DFT results

GLLB-SC predicts that Sn3SiO8 [No. 65] has a hole mass (harmonic mean over directions) of 1.742 m_e.